1. amorphous SiO2 surface bearing 4.1 OH groups per nm², reaction O-H* + Mo(C6H6)2 → O-Mo(C6H6)(C6H6·H)* at a full inhibitor layer of (dimethylamino)trimethylsilane (bound by SiMe3(NMe2) + H* → SiC3H9* + C2H7N; 2.8 per nm²), surface cell area 1.45 nm²: rev-vdW-DF2//r2SCAN+rVV10 (remark: not checked against measurements; a spectator ligand has slipped on or left its metal; a structure isn't fully relaxed; one patch of a glass that a learned potential made; the slab has a lower form) TS energy relative to separated reactants 2.95 eV, ΔETS = ETS(with inhibitor) − ETS(without inhibitor), best site on each surface 2.94 eV, ΔEr for forming the adsorbed products from the non-interacting reactants 1.79 eV